BaSrCuGeSi2 in Fmmm by r²SCAN => intraband plasma frequency Ωp 1.6 eV, vF,rms 0.42 ×10⁶ m/s, Allen–Dynes logarithmically averaged phonon energy 18 meV, coupling-weighted RMS phonon energy 22 meV, λ⟨ω²⟩ 77 meV², energy below which phonons contribute 50% of the EPC constant λ 22 meV